## Ti-Al compound TiAl$_{3}$ [I4/mmm, #139], Hf diffusion via vacancies, on the Al sublattice, in a pair with one Al vacancy
PBEsol on r2SCAN geometries results
remark: not checked against measurements; the host rearranges differently round the pair and the lone vacancy
solute-vacancy binding energy (positive if they attract): 0.66 eV

## W$_{2}$C (tungsten carbide) [P$\bar{3}$1m, #162], Al diffusion via vacancies, on the W sublattice, in a pair with one W vacancy
r²SCAN results
remark: not checked against measurements
solute-vacancy binding energy (positive if they attract): 0.07 eV

## TaN (tantalum nitride) [P$\bar{6}$m2, #187], Cu diffusion via vacancies, on the N sublattice, in a pair with one N vacancy
optB86b-vdW on r2SCAN geometries results
remark: not checked against measurements; may not be converged with the cell's size
solute-vacancy binding energy (positive if they attract): 0.83 eV

## Ti2N [P42/mnm], Co migration by the vacancy mechanism, on Ti's site, paired with a vacancy of Ti
RPBE on r2SCAN geometries results
remark: not checked against measurements
solute-vacancy binding energy (positive if they attract): 0.53 eV

## Ti$_{5}$Si$_{3}$ (titanium silicide) [P6$_{3}$/mcm, #193], Ni diffusion via vacancies, on the Ti sublattice, in a pair with one Ti vacancy
PBEsol on r2SCAN geometries results
remark: not checked against measurements; a lower electronic state may exist
solute-vacancy binding energy (positive if they attract): 0.09 eV

## NiSi [Pnma], In migration by the vacancy mechanism, on Si's site, paired with a vacancy of Si, axes b < a < c
r²SCAN results
remark: not checked against measurements
solute-vacancy binding energy (positive if they attract): 0.22 eV

## TiAlN2 [I41/amd], Au migration by the vacancy mechanism, an ordered alloy, on N's site, paired with a vacancy of N
RPBE on r2SCAN geometries results
remark: not checked against measurements
solute-vacancy binding energy (positive if they attract): 1.06 eV

## TiSi2 [Fddd], In migration by the vacancy mechanism, on Si's site, paired with a vacancy of Si, axes a < b < c
r²SCAN results
remark: not checked against measurements
solute-vacancy binding energy (positive if they attract): 0.44 eV

## TiN [Fm-3m], Li migration by the vacancy mechanism, on Ti's site, paired with a vacancy of Ti
PBEsol on r2SCAN geometries results
remark: not checked against measurements
solute-vacancy binding energy (positive if they attract): -0.06 eV

## CuAl2 [I4/mcm], W migration by the vacancy mechanism, on Al's site, paired with a vacancy of Al
optB86b-vdW on r2SCAN geometries results
remark: not checked against measurements
solute-vacancy binding energy (positive if they attract): 0.25 eV

## WSi$_{2}$ (tungsten silicide) [I4/mmm, #139], Mo diffusion via vacancies, on the W sublattice, in a pair with one W vacancy
optB86b-vdW on r2SCAN geometries results
remark: not checked against measurements; may not be converged with the cell's size; a structure wasn't relaxed in its final electronic state
solute-vacancy binding energy (positive if they attract): 0.02 eV

## ZrB$_{2}$ (zirconium boride) [P6/mmm, #191], Co diffusion via vacancies, on the Zr sublattice, in a pair with one Zr vacancy
optB86b-vdW on r2SCAN geometries results
remark: not checked against measurements; may not be converged with the cell's size
solute-vacancy binding energy (positive if they attract): 0.08 eV